First-principles data

DFT (PBEsol) gives Hf substituting for Nb in Nb2Mn3Al [P63/mmc] (1 in 12) a density of states within about 0.4 eV of the Fermi level of 1.170 states/eV per atom, a spin polarisation near the Fermi level of 36.63 %, a net spin moment of the cell of 9.296 μB and a largest spin moment on one atom of 0.743 μB.